DFT results

| crystal | symmetry | case | functional | remark | result | experiment |
|---|---|---|---|---|---|---|
| LiPdSi2 | Cmcm | - | SCAN | - | near-Fermi-level density of states (DOS, window half-width ≈ 0.2 eV) 0.393 states/eV per atom | - |
| L21 Co$_{2}$FeAl | - | - | PBEsol | - | magnetization M 1.24 Bohr magnetons per atom | saturation moment per atom 1.38 μB |
| gallium phosphide | - | sheet | PBE+D3(BJ) | - | computed energy gap 1.16 eV | - |
| Al2AsSb | R3m | +2% uniaxial strain along [11-20] | PBE | - | lowest ω$_{opt}$(Γ) (< 0 if imaginary) 59.13 1/cm | - |
| CdZnSeTe | R3m | - | HSE06 | - | computed energy gap 0.93 eV | - |
| titanium dioxide | P4$_{2}$/nmc | in the HfO$_{2}$ lattice | GW (G0W0 from LDA) | - | computed energy gap 3.02 eV | unstrained TiO2 (phase not stated): band gap 3.0 eV (298 K) |
| SnGeSb$_{4}$Te$_{8}$ | Cm | - | PBE | - | volume per atom 34.6 Å^3/atom | - |
| TaSi$_{2}$CGe$_{2}$ | P3m1 | -1.5% equibiaxial strain in (0001) | rSCAN | - | near-Fermi-level density of states (DOS, window half-width ≈ 0.4 eV) 0.338 states/eV per atom | - |
| copper tungsten sulfide | - | sheet, uniaxial strain of +4% in the sheet plane, transverse to the shortest primitive vector, no Poisson relaxation | HSE06 | - | computed energy gap 2.51 eV | - |
| SrCd2As2 | P-3m1 | +1% uniaxial strain along [1-100] | PET-MAD-S 1.6 (machine-learned potential) | without LO-TO splitting | highest Γ-point phonon frequency 159 1/cm | - |
| titanium orthosilicate | P$\bar{3}$m1 | - | MACE-MPA-0 (machine-learned potential) | - | lowest ω$_{opt}$(Γ) (< 0 if imaginary) -189.1 1/cm | - |
| ordered Hf$_{0.25}$Zr$_{0.75}$N | P$\bar{3}$m1 | - | PBEsol | - | a-axis length 3.153 Å; c-axis lattice parameter 21.71 Å; volumetric mass density 9.028 g/cm3; mean nearest-neighbor separation 2.265 Å; minimum distance from Hf to its nearest neighbors 2.252 Å; distance from hafnium to the furthest atom in its first coordination sphere 2.254 Å | - |
| Ta$_{6}$C$_{5}$ | C2/m | - | PET-OMat-S (machine-learned potential) | - | bulk modulus B 263 GPa | - |
| ordered Hf$_{0.4}$Zr$_{0.6}$O$_{2}$ | I4/mmm | +2% equibiaxial strain in (001) | PBEsol | - | lattice strain Δd/d$_{0}$ of the (001) planes -0.714 % | - |
| Ti$_{2}$S$_{3}$O | Amm2 | uniaxially strained by +1.6% along [010] | PBEsol | - | Fermi-level density of states 0.076 states/eV per atom; strain energy per atom 2.397 meV/atom; longitudinal stress in uniaxial tension (+) or compression (−) 3.104 GPa | - |
| Pb$_{3}$HfTi$_{2}$O$_{9}$ | Pm | - | MACE-MPA-0 (machine-learned potential) | - | volume per atom 14.4 Å^3/atom | - |
| WC-type MoN | P-6m2 | - | PBE | - | enthalpy of formation -0.32 eV per atom | MoN (phase not stated): formation enthalpy -70 kJ/mol |
| Ge3Pb5O8 | Imm2 | - | PBE | - | hole eff. mass (directional harmonic avg.) 2.029 m₀ | - |
| VReSe$_{4}$ | P$\bar{6}$m2 | in the WReSe$_{4}$ lattice | LDA | - | magnetization M 0.00 Bohr magnetons per atom | - |
| Al3P2As | P3m1 | - | rSCAN | - | hole eff. mass (directional harmonic avg.) 0.332 m₀ | - |
| VCo$_{3}$N | Pm$\bar{3}$m | - | PBE | doubtful | near-Fermi-level density of states (DOS, window half-width ≈ 0.2 eV) 1.078 states/eV per atom; spin polarization near the Fermi level 35.99 % | - |
| NiB$_{3}$C | P2$_{1}$/c | - | PBE | - | largest on-site spin moment 0.000 μB | - |
| HfOs2 | P63/mmc | +0.75% uniaxial strain along [11-20] | r2SCAN | - | a-axis length 5.177 Å; c-axis lattice parameter 8.517 Å; volumetric mass density 18.69 g/cm3; mean nearest-neighbor separation 2.691 Å; minimum distance from Hf to its nearest neighbors 3.020 Å; distance from hafnium to the furthest atom in its first coordination sphere 3.211 Å | unstrained HfOs2 (C14, P63/mmc): a = 5.184, c = 8.468 Å |
| Ge$_{3}$As$_{4}$ | Fd$\bar{3}$m | - | PBE | - | enthalpy of formation 0.24 eV per atom | - |